DFT results

At the HSE06 on r2SCAN geometries level, an O atom (bonded to 1 Ga and 3 Zn; 3.21 Å from the defect) at interstitial H (charge +1; as a hydroxyl; nearest metals Zn at 2.4 Å, In at 2.6 Å, Zn at 2.6 Å, Zn at 2.8 Å and In at 2.9 Å) in amorphous InGaZnO4 of low density (5.24 g/cm³) (remark: such values missed their lab check; a learned potential made the glass) shows a quadrupole coupling C_Q of ¹⁷O of 3.55 MHz.